DFT results

[OFR2] ThSi2-type YSi2, gallium-on-silicon substitution, 1 in 36 (remark: doubtful: it includes the strain energy of another functional's geometry): substitutional energy = -0.38 eV
[DFT (PBEsol)] FeMoO4 in F-43m, neutral molybdenum antisite on the iron site, 24-atom cell: density of states N(E) averaged over approximately EF ± 0.4 eV = 0.454 states/eV per atom, spin polarization near EF = -53.75 %, cell spin magnetic moment = 11.84 μB, maximum local spin moment = 3.137 μB
[hybrid DFT (HSE06)] La2Pd2In in P4/mbm, (100) surface, 11.7 Å film: calculated Eg = 0.00 eV
[DFT (r2SCAN)] scheelite-type ZrGeO4, zinc-on-zirconium substitution, 1 in 8: a = 4.865 Å, c = 10.66 Å, doped-site bond distance d_avg, averaged over the 8 nearest neighbours = 2.256 Å, atomic volume change ΔΩ/Ω0 = 0.271 %
[PBEsol+DMFT] Ti6Ga2As in P-62m: largest long-lived d-shell local moment in the paramagnetic state = 0.178 μB, largest unscreened (instantaneous) d-shell local moment = 1.655 μB
[DFT (PBEsol)] ordered Sc0.5Al0.5N in P2/m, neutral scandium vacancy defect (site 2 of 3), 32-atom cell (remark: doubtful: the moment doesn't fit the electron count, so bands are partly filled on this k-mesh): cell spin magnetic moment = 0.598 μB, maximum local spin moment = 0.175 μB
[rVV10] HfZr3S4Se4 in P3m1: calculated widest DOS gap near the Fermi level EF = 0.585 eV, calculated highest occupied to lowest unoccupied eigenvalue gap = 0.585 eV
[MACE-MPA-0 (machine-learned potential)] Co2NiCu2 in I4mm: C44 = 112.8 GPa, Poisson's ratio from the Hill-averaged bulk and shear moduli = 0.302, isotropic aggregate VP = 5.608 km s⁻¹, polycrystalline transverse sound velocity = 2.988 km s⁻¹, Debye characteristic temperature from elastic data = 441.8 K
[DFT (r2SCAN)] InGa5N5Sb in P3m1, neutral gallium vacancy defect (site 5 of 5), 36-atom cell: average outward breathing displacement of the defect's nearest neighbours = 0.123 Å, greatest distance moved by any host atom = 1.709 Å
[DFT (r2SCAN)] ZrS2I2 in C2/m, neutral iodine antisite on the sulfur site (site 1 of 2), 30-atom cell: calculated widest DOS gap near the Fermi level EF = 0.791 eV, calculated highest occupied to lowest unoccupied eigenvalue gap = 0.791 eV
[DFT (r2SCAN)] V5Al3 in I-4m2, (100) surface, 9.2 Å film: specific surface energy = 2.43 J/m^2
[DFT (r2SCAN)] Cr3MoFe2 in Amm2 (remark: doubtful: the cell and its end members may not have kept one structure): mixing energy relative to Cr2Fe and Mo2Fe in the Fmmm structure = -80.11 meV/atom
[DFT (PBEsol)] PaCl4 in I4_1/amd: a = 8.290 Å, c = 7.484 Å, mass density = 4.815 g/cc, mean nearest-neighbor separation = 2.657 Å, separation of the closest pair of atoms = 2.657 Å; vs experiment: a = 8.377, c = 7.479 Å, density 4.72 g/cm³ (ThCl4 type, body-centred tetragonal, X-ray density, X-ray diffraction)
[DFT (r2SCAN)] KTe in P6_3/mmc, antimony-on-tellurium substitution, 1 in 16: a = 5.613 Å, c = 12.38 Å, mean distance between the dopant and the closest atom = 2.791 Å, atomic volume change ΔΩ/Ω0 = 0.252 %
[DFT (PBEsol)] Pd3Se2 in R32, neutral native selenium interstitial, 45-atom cell: density of states N(E) averaged over approximately EF ± 0.4 eV = 0.422 states/eV per atom
[r2SCAN+D3(BJ)] Ca3Mg4Sc in P4/mmm, (110) surface, 10.7 Å film: WF = 3.26 eV
[hybrid DFT (HSE06)] Sr2Rh4AgSb3 in P-4m2, gold-on-rhodium substitution (site 1 of 3), 1 in 16: density of states N(E) averaged over approximately EF ± 0.4 eV = 0.530 states/eV per atom
[PBEsol+SOC] open-framework Si (Si24) in Cmcm, Co substituting for Si (site 1 of 3), 1 in 60: cell spin magnetic moment = 1.017 μB, maximum local spin moment = 0.540 μB, magnitude of the largest atomic orbital magnetic moment = 0.021 μB
[rev-vdW-DF2] FeTi2Si2 in P4/mbm: magnetization M = 0.29 μB/atom
[HISS] Mo2S2SeTe, Br substituting for Se in a sheet, 1 in 6 (remark: doubtful): calculated widest DOS gap near the Fermi level EF = 1.243 eV, calculated highest occupied to lowest unoccupied eigenvalue gap = 1.243 eV
[PBEsol+SOC] ScCo in Pm-3m, (110) surface, 6.5 Å film (remark: doubtful: it includes the strain energy of another functional's geometry): specific surface energy = 1.99 J/m^2
[r2SCAN+D3(BJ)-ATM] HfPd9Sn2 in P4/mmm, bismuth-on-tin substitution, 1 in 4: density of states N(E) averaged over approximately EF ± 0.4 eV = 0.250 states/eV per atom
[hybrid DFT (HSE06)] YCu4P2 in P4_2/mnm, neutral phosphorus antisite on the copper site, 28-atom cell: density of states N(E) averaged over approximately EF ± 0.4 eV = 0.178 states/eV per atom
[HSE12] TaW5Au2 in P-4m2: calculated Eg = 0.00 eV
[PET-OMat-S (machine-learned potential)] Pb5Sn2Se2Te5 in Cm, Na substituting for Pb (site 5 of 5), 1 in 15: substitutional energy = -0.87 eV
[DFT (r2SCAN)] Y2Sc2O in P4/mmm, lutetium-on-scandium substitution (12-fold site), 1 in 12: a = 5.109 Å, c = 4.221 Å, doped-site bond distance d_avg, averaged over the 12 nearest neighbours = 3.429 Å, atomic volume change ΔΩ/Ω0 = 0.555 %
[DFT (PBEsol)] Ce2In in P6_3/mmc, (11-20) surface, 5.4 Å film: WF = 3.73 eV
[r2SCAN+rVV10] ilmenite-type NiTiO3, yttrium-on-titanium substitution, 1 in 8 (remark: not the ground state): cell spin magnetic moment = 15 μB, maximum local spin moment = 1.641 μB
[HISS] La3Mn2N5 in Immm, (100) surface, 7.2 Å film (remark: not the ground state; doubtful: this k-mesh is coarse for a metal): WF = 3.12 eV
[DFT (r2SCAN)] Nb5Co5RuPt in Imm2: average distance between Co and its 13 nearest neighbours = 2.799 Å
[hybrid DFT (HSE06)] InGa4Al3As8 in Pm, tin-on-aluminum substitution (site 1 of 3), 1 in 6: calculated widest DOS gap near the Fermi level EF = 1.100 eV, calculated highest occupied to lowest unoccupied eigenvalue gap = 0.000 eV
[hybrid DFT (HSE06)] L12 CrPd3: maximum local spin moment = 3.793 μB